[r2SCAN+rVV10] bare Ru(0001), C atom (bonded to 3 H and C; one of 2 alike) of intact adsorbed HNEt2, coverage 0.99 per nm²: smallest bond length d(C–H) = 1.09 Å, longest C-H bond distance = 1.10 Å, carbon–carbon bond length = 1.51 Å, z coordinate relative to the highest non-hydrogen atom of the slab without adsorbate = 3.2 Å
[dielectric-dependent range-separated hybrid r2SCAN] S-site In in free-standing 1T-HfS2 single layer (remark: such values missed their lab check): transition level ε(2+/+) measured from the VBM = 1.70 eV, transition level ε(2+/+) measured down from the CBM = 1.36 eV, (+2/+1) charge transition level relative to the vacuum level = -5.80 eV
[RPBE on rescaled r2SCAN geometries] VSi2 (space group P6222), P migration by the interstitial mechanism, on the way P takes a site of Si and pushes that atom out (remark: not checked against measurements; a lower path may have been missed): 3D migration energy barrier Em without zero-point correction = 1.26 eV, 3D diffusion barrier with r2SCAN zero-point correction = 1.23 eV
[r2SCAN+rVV10 on rescaled rev-vdW-DF2 geometries] Cu in place of one Ti atom 1.1 Å below the Si/Ti-terminated Ti5Si3(0001) surface (remark: the same calculation in rev-vdW-DF2 missed its lab check on pure metals; the slab may have a lower magnetic state): substitutional formation energy E_form (Cu supplied by solid copper, Ti removed to solid titanium) = 2.00 eV, solute segregation energy (zero at the corresponding site 3.8 Å deep, negative where this site is more stable) = 0.44 eV
[HSE06 on r2SCAN geometries] amorphous Ga-Zn mixed oxide with a molar Ga-to-Zn ratio of 2:1, H atom (neighbours Ga at 1.65 Å (which has 3 O), Ga at 1.90 Å (4 O); nearest O at 2.45 and 2.47 Å) at an O vacancy holding one H (charge -1; as H on metal; the missing O was bonded to 2 Ga and 2 Zn; nearest metals Ga at 1.6 Å, Ga at 2.1 Å, Zn at 2.4 Å, Zn at 3.3 Å and Zn at 3.4 Å) (remark: such values missed their lab check, which had only other elements; a learned potential made the glass; metals trap two of the electrons; includes a lasting rearrangement of the glass): ²H C_Q = 0.064 MHz, EFG asymmetry parameter η = 0.29
[r2SCAN meta-GGA] ferroelectric orthorhombic hafnia, N at the O position (N_O), on the O site with 4 Hf neighbours at a mean 2.18 Å, net spin 0 μB at charge +5 and 1 μB at charge +4, in a metastable form at charge +5 (remark: it has rearranged away from the named sites; one charge is never the lowest (negative U); an unsure charge correction; one charge would lose its carrier to a band; a lower structure may be missing; such barriers missed their lab check, and real ones can be far lower): classical activation energy for hole capture at charge +4, from the CC diagram = 0.54 eV
[RPBE ΔSCF on r2SCAN+rVV10 geometries] bare Co(0001), surface Co atom (bonded to 9 Co, and to P of the adsorbate; 0.1 Å above the adsorbate-free surface's top heavy atom) beside intact adsorbed PH3, coverage 1.19 per nm² (remark: its lab check passed, but had no case like this; at best metastable, as a reacted form is lower; about the mean of a spin-split line): Co 2p3/2 chemical shift referenced to the substrate's own Co 2p3/2 line = -0.02 eV
[rev-vdW-DF2] atomic C on CO-precovered Ir(211) (9.1 CO/nm²), 1.09 nm² cell: nearest-neighbour C_ads–Ir_surf distance = 2.00 Å
[r2SCAN+rVV10//rev-vdW-DF2] MoO(OH)Br2(ads) → MoOBr2(ads) + OH(ads) on Mo/Si-terminated t-MoSi2(110) (remark: this method puts whole depositions too far uphill): ΔE of reaction with adsorbates at infinite separation = -0.02 eV
[HSE06 hybrid DFT] monoclinic zirconium dioxide (space group P21/c), Sb at the Zr position (Sb_Zr), net spin 1 μB at charge 0 and 0 μB at charge -1 (remark: one charge is never the lowest (negative U); such energies were too low in their lab check): vertical emission energy for radiative capture of an electron by the defect in charge state 0 = 1.32 eV, vertical optical transition energy for electron ionization at q = -1 = 3.61 eV
[RPBE//rev-vdW-DF2] MoO2Cl2 adsorbed on the CH3-precovered Si-terminated Mo3Si(110) surface (7.4 CH3/nm²), 1.35 nm² cell (remark: the same calculation in rev-vdW-DF2 missed its lab check on clean surfaces; the surface itself rearranges; the layer rearranges into a higher form than its reference, and a lower one may exist; it may split as it lands; the layer has a lower arrangement that the search missed): adsorption energy penalty vs. the clean surface (positive = weaker binding) = 2.66 eV
[rev-vdW-DF2] gaseous Mn(C17H29)(C13H23) (C17H29 has SMILES CC(C)(C)c1cc(C(C)(C)C)[c-](C(C)(C)C)c1, C13H23 has SMILES C=C(C=C([CH2-])C(C)(C)C)C(C)(C)C), from the crystal with space group P21/c, 4 formula units per primitive cell: total dipole moment = 0.66 D, average manganese–carbon bond length = 2.288 Å
[binary-encounter-Bethe (BEB) theory on G0W0 levels//ωB97X-D3(BJ)] gaseous NEtMe2, name: ethyldimethylamine (remark: not checked against measurements): kiz (Maxwellian, Te = 2 eV) = 3.5e-16 m³/s, kiz (Maxwellian, Te = 3 eV) = 2.7e-15 m³/s, kiz (Maxwellian, Te = 5 eV) = 1.8e-14 m³/s, kiz (Maxwellian, Te = 10 eV) = 9.7e-14 m³/s
[DD-PBE0 on r2SCAN geometries] Ir atom inserted into amorphous GeO2, charge -1, Fermi level at mid-gap, mean over cells' lowest sites (remark: not checked against measurements; a learned potential made the glass): solution energy relative to a free Ir atom = -1.68 eV
[HSE06 on r2SCAN geometries] amorphous phase of In-Ga-Zn-O with 1:4:1 cation stoichiometry, O atom (bonded to 4 Ga; 2.59 Å from the defect) at an O vacancy holding two H (charge +2; as one H on metal and a hydroxyl; the missing O was bonded to 2 Ga and 1 Zn; nearest metals Ga at 1.8 Å, Ga at 1.9 Å, Zn at 2.6 Å, Ga at 2.9 Å and Ga at 3.7 Å) (remark: such values missed their lab check; a learned potential made the glass; the sign means little, as η is near 1): C_Q (e²qQ/h) of ¹⁷O = 1.35 MHz
[PW6B95-D3(BJ)//ωB97X-D3(BJ)] gas-phase abstraction Ru(MeCp)2 + O → Ru(cyclo[C(CH2)CHCHCHCH])(MeCp) + OH (remark: the same calculation in ωB97M-V missed its lab check on transition metals' reaction enthalpies): ΔrH(298 K) = -44.2 kJ mol⁻¹
[RPBE//rev-vdW-DF2] WCl5 adsorbed on Si-terminated tetragonal WSi2(112) precovered with 4.8 CH3 per nm², 1.24 nm² cell (remark: the same calculation in rev-vdW-DF2 missed its lab check on clean surfaces; an adsorbed state may be short-lived): surface binding energy of the adsorbate, Eb (negative if bound) = 0.17 eV
[HSE06 on r2SCAN geometries] amorphous phase of In-Ga-Zn-O with 2:3:1 cation stoichiometry, Ga atom (neighbours O at 1.82, 1.86, 1.88 and 1.91 Å; nearest metal Zn at 2.98 Å; 2.56 Å from the defect) at interstitial H (charge +1; as a hydroxyl; nearest metals Ga at 2.4 Å, Ga at 2.5 Å, Ga at 2.6 Å, In at 2.8 Å and Zn at 2.8 Å) (remark: such values missed their lab check; a learned potential made the glass): ⁷¹Ga quadrupole coupling constant (C_Q) = 36.0 MHz, EFG asymmetry parameter η = 0.51
[binary-encounter-Bethe (BEB) theory on Hartree-Fock orbitals with an ωB97M-V threshold] gaseous SnMe3(NC4H8), name: trimethyl(pyrrolidino)tin (remark: this method missed its lab check): peak total electron-impact ionisation cross-section = 25.1 Å²
[HSE06 hybrid DFT] interstitial H atom near the interface of a HfSiO4 layer on Si(001), 7.9 Å into the Si from interface 2, the lower (001) face of Si against HfSiO4, bonded to 2 Si at charge +1, bonded to 1 Si at charge -1 (remark: one site in one model; a metastable level; this method missed its lab check): Et − Ev (0/-1), a-HfSiO4 = 3.98 eV, separation between the amorphous HfSiO4 conduction-band edge and the 0/-1 trap level, EC − Et = 1.92 eV
[r2SCAN meta-GGA] HfSi2 (hafnium disilicide) (space group Cmcm), free-standing wire, 0.41 nm across and running along [001],, 3 atoms per repeat, as HfSi2 (remark: magnetic here, unlike the bulk, perhaps spuriously): mean bond-length relaxation (d_relaxed − d_ideal)/d_ideal from the ideal cut = -8.4 %, greatest width of the nanowire between atomic centres = 2.7 Å
[B3LYP-D4/C-PCM] reaction intermediate for cleavage of the Al–Sb bond in AlCl2(H2O)-SbH2 (AlSb cluster model) by HF in aqueous solution, 3 further explicit waters, etchant at 1 mol/L, a path on which the metal first binds the new group; at this point: with the bond whole and a new group other than water on the metal: length of the Al–Sb bond to the leaving group = 2.658 Å, Al-F bond length (entering group) = 1.728 Å, angle subtended at the central atom by the added group and the leaving group = 110 degrees
[LAK on r2SCAN geometries] amorphous phase of In-Ga-Zn-O with 1:2:1 cation stoichiometry, O atom (bonded to 3 Ga and 1 Zn; 3.17 Å from the defect) at an O vacancy (charge +2; the missing O was bonded to 1 In and 2 Ga; nearest metals In at 2.4 Å, Ga at 2.4 Å, Zn at 2.7 Å, Zn at 2.8 Å and Zn at 3.0 Å) (remark: such values missed their lab check; a learned potential made the glass; the sign means little, as η is near 1): C_Q (e²qQ/h) of ¹⁷O = -1.52 MHz
[ωB97M-V/SMD//B3LYP-D4 with no outer waters] the aqueous conversion of [Hg(SO4)(OH)(H2O)2]⁻ (distorted seesaw, singlet, ligand bound by 1 sulfuryl O) to [Hg(SO4)(OH)]⁻ (linear, singlet, ligand bound by 1 sulfuryl O), balanced by liquid water; ligand, in any protonation state: sulfate (remark: not checked against measurements): standard Gibbs free energy change at 25 °C = -8.7 kJ mol⁻¹
[HSE06 on r2SCAN geometries] amorphous Ga-Zn mixed oxide with a molar Ga-to-Zn ratio of 1:1, O atom (neighbours Ga at 1.81 Å (which has 4 O), Zn at 1.91 Å (4 O), Zn at 1.96 Å (4 O); 2.28 Å from the defect) at an O vacancy (charge +2; the missing O was bonded to 2 Ga and 1 Zn; nearest metals Ga at 2.0 Å, Ga at 2.1 Å, Zn at 2.1 Å, Ga at 2.2 Å and Ga at 3.2 Å) (remark: such values missed their lab check; a learned potential made the glass; includes a lasting rearrangement of the glass; the sign means little, as η is near 1): C_Q (e²qQ/h) of ¹⁷O = 5.02 MHz, EFG asymmetry parameter η = 0.90
[harmonic transition-state theory on RPBE//rev-vdW-DF2] SiH3Cl* → SiH2Cl* + H* on Si-terminated IrSi(011) (b < a < c) with 8.9 Cl nm⁻² preadsorbed, 1.57 nm² cell (remark: the saddle has no imaginary mode on a rigid slab; any barrier to entering the layer is left out; DFT didn't follow the whole path): log10 γ (reaction probability per gas-phase collision with the surface, no blocking by the layer, 300 °C) = -20.3
[r2SCAN with half a core hole] amorphous phase of In-Ga-Zn-O with 3:1:2 cation stoichiometry, O atom (neighbours Zn at 2.04 Å (which has 4 O), In at 2.07 Å (6 O), In at 2.24 Å (5 O), In at 2.29 Å (5 O); 2.71 Å from the defect) at an O vacancy (charge 0; the missing O was bonded to 3 In; nearest metals In at 1.3 Å, In at 1.9 Å, In at 2.6 Å, In at 3.6 Å and Zn at 3.8 Å), 1 eV broadening, energy scale calibrated to ZnO's measured peak (remark: not checked against measurements; a learned potential made the glass): σ_peak (O K-edge absorption, 1st of 3 peaks) = 0.92 Mb, O K-edge XAS peak cross-section (peak 2 of 3) = 1.02 Mb, peak absorption cross section σ_peak at the oxygen K edge (3rd peak out of 3) = 0.52 Mb
[optB86b-vdW] bilayer of MoSiGeN4 (N-Si-N-Mo-N-Ge-N from the bottom) on MoSi2N4 midway between AbBcBbA BaAcAaB and AbBcBbA CbBaBbC stacking, sites lettered from the bottom, anions in capitals, strained to a common lattice (remark: not checked against measurements): energy above the AbBcBbA BaAcAaB stacking = 34.89 meV per unit cell, distance from the top atomic plane of the lower layer to the bottom atomic plane of the upper layer = 3.077 Å, ΔV (top vacuum − bottom vacuum) = -570.3 mV
[HISS] •N≡Ga3 dangling bond with an added F, near the interface of Al2O3 on GaN(0001), 1.3 Å into the GaN from interface 2, the N face, (000-1), of GaN against Al2O3 (remark: one site in one model; the site was built around H, so may be tight; a lower structure may be missing; the passivant doesn't stay bonded at the defect; the defect moves or rebonds away from this site; its depth differs with its charge; not checked against measurements): fluorine binding energy referenced to the isolated atom in the n-type limit (Fermi energy at the CBM of GaN, positive if favorable) = 4.09 eV
[r2SCAN meta-GGA] NiSi (space group Pnma), Hf migration by the vacancy mechanism, on Ni's site, paired with a vacancy of Ni, axes b < a < c (remark: this method missed its lab check; an upper bound): Ea for diffusion at constant cv = 1.37 eV
[HSE06 hybrid DFT] alpha-quartz GeO2 (space group P3121), S migration by the interstitial mechanism, path: the lowest for long-range travel along one line, charge 0 (remark: a rival form or path lies close; not checked against measurements): migration volume (positive if pressure raises the barrier) = -12.5 Å³, rate of change of the diffusion barrier with equibiaxial tensile strain in the (001) plane = 79 meV/%, lower limit over orientations of the slope of hopping barrier versus tensile strain, uniaxial loading along [100] = 28 meV/%, highest change in migration barrier per unit tensile strain over all orientations, uniaxial stress along [100] = 30 meV/%
[PBEsol on HSE06 geometries] wurtzite AlN (space group P63mc), Sb on N's site, charge +2, spin 1, about Cs symmetry, nucleus: Al with 4 N at 1.84 to 1.95 Å and 1 Al at 2.58 Å, 4.68 Å from the atom with the most spin, mean of 2 alike: Voronoi atomic spin population ρ = 0.012 electrons